Calculated properties

optB86b-vdW predicts that monoclinic ordered NiSi0.25Ge0.75 in No. 11 (remark: doubtful: it includes the strain energy of another functional's geometry) has a ΔHf of -0.36 eV atom⁻¹.
PET-OMat-S (machine-learned potential) predicts that rhombohedral GeBi2Se2Te2 in No. 160 (remark: doubtful: it includes the strain energy of another functional's geometry) has a ΔHf of -0.23 eV atom⁻¹.
r2SCAN gives spinel magnesium thioaluminate (remark: doubtful: it includes the strain energy of another functional's geometry) a ΔHf of -1.40 eV atom⁻¹.
r²SCAN+D3(BJ) gives monoclinic WSSe in No. 8 a ΔHf of -0.80 eV atom⁻¹.
PW91 predicts that HfZrSi2 in P21/m (remark: doubtful: it includes the strain energy of another functional's geometry) has a ΔHf of -0.87 eV atom⁻¹.
MACE-MPA-0 (machine-learned potential) gives Al3GaAs4 in P-43m a ΔHf of -0.46 eV atom⁻¹.
PBEsol predicts that TiNbSi4 in Amm2 has a ΔHf of -0.59 eV atom⁻¹.
WC predicts that MgCrO4 in Cmcm (remark: doubtful: it includes the strain energy of another functional's geometry) has a ΔHf of -2.18 eV atom⁻¹. When MgCrO4 (phase not stated) is measured, the formation enthalpy is -321.1 kcal/mol (298 K).